Calculations on Pd7ZnBi2As2 [C2/m, no. 12] with DFT-r2SCAN yield a colour CIELAB (L*) of 85, a colour CIELAB (a*) of 2, a colour CIELAB (b*) of 3 and a colour CIELAB (C*) of 4. With DFT-r2SCAN, we obtain for Zr2PdGa [P4/mmm, no. 123] a colour CIELAB (L*) of 79, a colour CIELAB (a*) of 2, a colour CIELAB (b*) of 15 and a colour CIELAB (C*) of 15. With DFT-r2SCAN, we obtain for MoAl5 [P6322] a colour CIELAB (L*) of 80, a colour CIELAB (a*) of -1, a colour CIELAB (b*) of 1 and a colour CIELAB (C*) of 1. With DFT-r2SCAN, we obtain for Ba2NiC2 [P-3m1, no. 164] a colour CIELAB (L*) of 66, a colour CIELAB (a*) of -2, a colour CIELAB (b*) of -2 and a colour CIELAB (C*) of 3. With DFT-r2SCAN, we obtain for GdIr2Si2 [P4/nmm] a colour CIELAB (L*) of 74, a colour CIELAB (a*) of 3, a colour CIELAB (b*) of 2 and a colour CIELAB (C*) of 4. Calculations on LaAg4Al [Cmmm, no. 65] with DFT-r2SCAN yield a colour CIELAB (L*) of 82, a colour CIELAB (a*) of 1, a colour CIELAB (b*) of 15 and a colour CIELAB (C*) of 15. With DFT-r2SCAN, we obtain for MnCuZn4 [P4/mmm] a colour CIELAB (L*) of 81, a colour CIELAB (a*) of -1, a colour CIELAB (b*) of 4 and a colour CIELAB (C*) of 4. With DFT-r2SCAN, we obtain for Ti4Mn3Ga [P4/mmm, no. 123] a colour CIELAB (L*) of 79, a colour CIELAB (a*) of -1, a colour CIELAB (b*) of 0.00 and a colour CIELAB (C*) of 1. Calculations on SrNiSi3 [I4mm, no. 107] with DFT-r2SCAN yield a colour CIELAB (L*) of 75, a colour CIELAB (a*) of 2, a colour CIELAB (b*) of -6 and a colour CIELAB (C*) of 6. Calculations on Heusler ErPd2Sn with DFT-r2SCAN yield a colour CIELAB (L*) of 79, a colour CIELAB (a*) of -8, a colour CIELAB (b*) of 28 and a colour CIELAB (C*) of 29. With DFT-r2SCAN, we obtain for HfNiAu [Cmcm, no. 63] a colour CIELAB (L*) of 73, a colour CIELAB (a*) of -1, a colour CIELAB (b*) of -5 and a colour CIELAB (C*) of 5. Calculations on Ca2Ag3ZnGa4 [P-4m2, no. 115] with DFT-r2SCAN yield a colour CIELAB (L*) of 87, a colour CIELAB (a*) of -5, a colour CIELAB (b*) of 12 and a colour CIELAB (C*) of 13.